{"compound": "Ga7AlN6P2", "space_group": "Cm", "method": "r2SCAN meta-GGA", "lattice parameter a [Å]": 12.45, "b-axis lattice constant [Å]": 3.338, "cell length c [Å]": 11.52}
{"compound": "MgScCo4B4", "space_group": "P4/mmm", "system": "Zn substituting for Mg, 1 in 4", "method": "HSE06 hybrid DFT", "density of states within about 0.4 eV of the Fermi energy [states/eV per atom]": 0.216}